Pb₄CdS₃Se₂ (space group I4mm); DFT (PBEsol) (remark: doubtful: the gap is so narrow that the bands may be crossed or inverted); calculated Eg 0.07 eV